Computed values

Task: estimate the r2SCAN+D3(BJ) result for Pb2CdI6 in P-31m (remark: doubtful).
Answer: conduction-band effective mass 0.62 m0

Q: What does LDA give for CuLaMgP₂ in P3m1?
A: The conduction-band effective mass is 0.46 m0.

Q: What does rSCAN give for Y2Se2Te in Immm?
A: The conduction-band effective mass is 0.40 m0.

Q: What does PBEsol give for CdZn5SSe5 in Cm?
A: The conduction-band effective mass is 0.10 m0.

Task: estimate the r2SCAN result for CdSnGeO4 in Pmc21.
Answer: conduction-band effective mass 1.29 m0

Q: What does HSE06 give for TlBa₂IO₆ in R3̄?
A: The conduction-band effective mass is 0.57 m0.

Q: What does MS0 give for BaSiN₂ in I4̄2d?
A: The conduction-band effective mass is 0.74 m0.

Task: estimate the PBEsol result for Al₂Ga₂N₃P in Cmm2 (remark: doubtful: the gap is so narrow that the bands may be inverted).
Answer: conduction-band effective mass 0.30 m0

Task: estimate the PBEsol result for BeNaAs in P4/nmm (remark: doubtful).
Answer: conduction-band effective mass 0.34 m0

Q: What does MVS give for K2ScInO4 in P2/m?
A: The conduction-band effective mass is 0.40 m0.

Task: estimate the r2SCAN result for Y₂GaScInN₅ in Cm.
Answer: conduction-band effective mass 0.34 m0

Q: What does r2SCAN give for BiSbF6 in Amm2?
A: The conduction-band effective mass is 0.99 m0.

Task: estimate the TASK result for Ge₂Sn₂TeSSe₂ in Cm.
Answer: conduction-band effective mass 0.23 m0

Task: estimate the HSE06+D3(BJ) result for In₄Se₅S in Cm.
Answer: conduction-band effective mass 0.29 m0

Task: estimate the PBEsol result for AlAsO₄ in Cmmm.
Answer: conduction-band effective mass 0.29 m0

Task: estimate the r2SCAN+rVV10 result for P₄SeS in P1̄ (remark: doubtful).
Answer: conduction-band effective mass 0.25 m0

Q: What does OFR2 give for ZrTeS₄ in C2/m?
A: The conduction-band effective mass is 0.27 m0.

Q: What does r2SCAN give for Ir₄As₄TeSe₃ in R3?
A: The conduction-band effective mass is 0.88 m0.

Task: estimate the r2SCAN result for Pb₄SSe₃ in Pmmm (remark: doubtful).
Answer: conduction-band effective mass 0.16 m0

Task: estimate the mBJ result for YIn₂Sc₂N₅ in R3m.
Answer: conduction-band effective mass 0.69 m0

Q: What does PBEsol give for CsC₄N₃ in P1̄?
A: The conduction-band effective mass is 4.00 m0.

Q: What does r2SCAN give for CsK2I3 in P-3m1?
A: The conduction-band effective mass is 0.35 m0.

Q: What does HISS+SOC give for Cs3Rb5S4 in Pm?
A: The conduction-band effective mass is 0.34 m0.

Q: What does r2SCAN give for Cs₂PoBrCl₅ in I4mm?
A: The conduction-band effective mass is 0.65 m0.